Q: What does r²SCAN give for diffusion of interstitial germanium in cubic boron arsenide in F-43m (path: the lowest for long-range travel, charge 0) (remark: it may have changed its form; not checked against measurements)?
A: The diffusion barrier for the most favourable orientation under uniaxial [110] loading, strain +1% is 2.027 eV.